crystal; symmetry; system; theory; remark; result
wolframite-type MgWO₄; P2/c; Cu_Mg center, 12.5% Cu-doped; mTASK; -; highest spin moment of any atom 0.738 μ_B
Ca5In; P-1; -; HISS; -; density of states within about 0.4 eV of the Fermi energy 0.602 states/eV per atom
β-ZrSi; Cmcm; In_Si center, 1 out of 12; mBEEF; -; density of states within about 0.4 eV of the Fermi energy 0.325 states/eV per atom
ZrTe₃ (zirconium telluride); P2₁/m; atomically thin sheet, 2L; DFT-LDA; -; density of states within about 0.2 eV of the Fermi energy 0.300 states/eV per atom
FeRuCoNi; Fmmm; -; GGA-PBEsol; -; "density of states within about 0.4 eV of the Fermi energy 1.270 states/eV per atom; spin polarization around the Fermi energy 0.31 %; highest spin moment of any atom 2.381 μ_B; alloy formation enthalpy from the Pmmm parent compounds Ru₂CoNi and Fe₂CoNi -2.379 meV/atom"
Cu₃SeSCl₂; C2; -; WC; -; theoretical VBM–CBM gap 0.0 eV
La-Co-Zn-Bi compound La₂CoZnBi; P4/mmm; Au_Zn center, 1 out of 6; GGA-PBEsol; -; "lattice parameter a 5.189 angstrom; cell parameter along the c axis 4.651 angstrom; average distance from the impurity site to the 2 nearest atoms 2.479 angstrom; atomic volume change ΔΩ/Ω0 0.273 %"
Heusler FeCo2Ge; Fm-3m; -; HSE; -; "density of states within about 0.4 eV of the Fermi energy 0.117 states/eV per atom; spin polarization around the Fermi energy 95.57 %; highest spin moment of any atom 3.295 μ_B"
MgNiO₃ (magnesium nickel oxide); R3̄; (0001)-oriented surface, 4.5 Å thick; rVV10; -; CBM depth below vacuum 3.1 eV
HfSnS2Se2; C2/m; P substituting for S (next to 3 Sn), 1 in 8; rVV10; doubtful: it relaxed to a cell whose proportions differ from the given one's by over 8%; substitution energy E_sub 2.0 eV
AgIn5; P4/mmm; Mg substituting for In (site 3 of 3), 1 in 20; vdW-DF2; doubtful: it includes the strain energy of another functional's geometry; substitution energy E_sub -0.3 eV
RuTlF₆ (ruthenium thallium fluoride); R3̄m; (112̄0)-oriented surface, 3.8 Å thick; optPBE-vdW; doubtful: it includes the strain energy of another functional's geometry; surface energy σ 0.2 J m-2
Pd-Ni compound PdNi₅; P6̄m2; (112̄0)-oriented surface, 6.3 Å thick; MACE-MPA-0 (machine-learned potential); -; surface energy σ 2.2 J m-2
IrRh5Al8; P2/m; -; BEEF-vdW; -; theoretical VBM–CBM gap 0.0 eV
Nb5Si2P; Fmmm; -; HISS; -; density of states within about 0.4 eV of the Fermi energy 0.389 states/eV per atom
Nb-Mo-Al compound Nb₆Mo₅Al; C2/m; v_Nb[0] center (next to 1 Al, 7 Mo and 6 Nb), 24-atom supercell; HSE; -; density of states within about 0.4 eV of the Fermi energy 0.616 states/eV per atom
NiCu2Al; I-4m2; -; WC; doubtful: it includes the strain energy of another functional's geometry; enthalpy of formation -0.3 eV atom⁻¹
NbO₂ (niobium oxide); P2₁/c; (001)-oriented surface, 5.1 Å thick; HSE; doubtful: this k-mesh is coarse for a metal; ionization potential (IP) 5.4 eV
Rb2RhF6; P-3m1; neutral Li interstitial, 27-atom cell; HSE; -; "theoretical widest band gap in the vicinity of the Fermi level 2.278 eV; theoretical energy gap between occupied and unoccupied states 0.123 eV; total magnetization of the cell 2 μ_B; highest spin moment of any atom 0.698 μ_B"
Sr4Ag; Fdd2; -; MS-PBEl; -; density of states within about 0.2 eV of the Fermi energy 0.966 states/eV per atom
Ti-Ni-Ga compound Ti₂Ni₂Ga; P4/mbm; (101)-oriented surface, 9.6 Å thick; DFT-LDA; -; electron work function 3.7 eV
Ta-W-Mo compound TaW₂Mo; F4̄3m; (110)-oriented surface, 11.2 Å thick; r²SCAN; -; electron work function 4.7 eV
Nb-Au compound NbAu₂; I4/mmm; (001)-oriented surface, 12.1 Å thick; GGA-PBEsol; -; electron work function 4.5 eV
Fe-Co compound Fe₂Co₃; R3̄m; -; DFT-LDA; not the ground state; magnetization M 1.6 μ_B/atom
CoNi2; -; (001) film, about 10 Å thick; PBEsol+DMFT; -; "maximum long-time d-shell magnetic moment in the paramagnetic phase 1.787 μ_B; maximum instantaneous local moment of a d shell 1.927 μ_B"
Cr3Si; Pm-3n; -; GGA-PBEsol; -; density of states within about 0.4 eV of the Fermi energy 0.676 states/eV per atom
NbOBr₂; -; vanadium incorporated on the Nb sublattice in a sheet, 1 out of 8; HISS+SOC; -; "theoretical widest band gap in the vicinity of the Fermi level 2.434 eV; theoretical energy gap between occupied and unoccupied states 2.434 eV"
CN; -; film, in (010) orientation,, t ≈ 11 Å, outermost C atoms replaced with Si; PBEsol+SOC; -; electron work function 5.3 eV
Sc-Pt-Zn compound Sc₂Pt₅Zn; -; film, in (100) orientation,, thickness: approx. 8 Å, indexing: ordered cell, substitution: Ir for outermost Pt; MVS; -; electron work function 3.9 eV
YCr₂O₆ (yttrium chromium oxide); P3̄1m; Ti_Cr center, 1 out of 6; vdW-DF; -; "density of states within about 0.4 eV of the Fermi energy 0.402 states/eV per atom; spin polarization around the Fermi energy 99.95 %; total magnetization of the cell 7 μ_B; highest spin moment of any atom 1.497 μ_B"
IrAsTe; P2₁3; -; AM05; -; "E_onset (α = 10 μm⁻¹) 1.744 eV; reflectance R at λ = 589 nm 52.76 %; real refractive index (589 nm) 5.957; extinction coefficient κ (λ = 589 nm) 1.429; real refractive index (193 nm) 1.444; extinction coefficient κ (λ = 193 nm) 2.501"
Pt4S3Se5; Pm; sheet, 1 layer; r²SCAN+D3(BJ); doubtful; ionization potential (IP) 6.0 eV